Calculated properties

r2SCAN gives rhombohedral Rb₂Zr₃OF₁₂ [No. 166] a highest polar LO phonon frequency of 679 cm^-1.